formula & functional & remark & edge-diffusion jump rate per path along the base of the step at 25 °C [s⁻¹] & edge-diffusion jump rate per path along the base of the step at 100 °C [s⁻¹] & edge-diffusion jump rate per path along the base of the step at 250 °C [s⁻¹] & edge-diffusion jump rate per path along the base of the step at 400 °C [s⁻¹] \\
\hline
single Ti adatom at a close-packed step on vicinal Cu(100) & transition-state theory on r2SCAN+rVV10 & this method missed its lab check on barriers & 2.2e+08 & 1.5e+09 & 1.3e+10 & 4.3e+10 \\
Ru monomer at a triangular-microfacet B step of Ru(0001) with every third edge atom replaced by Zn & transition-state theory on r2SCAN+rVV10 with PBEsol's prefactor & this method missed its lab check on barriers; the program warned about an electronic state; functionals disagree on its spin; the slab's magnetism may be an artefact; the added element's arrangement is assumed & 0.00069 & 0.83 & 2700 & 240000 \\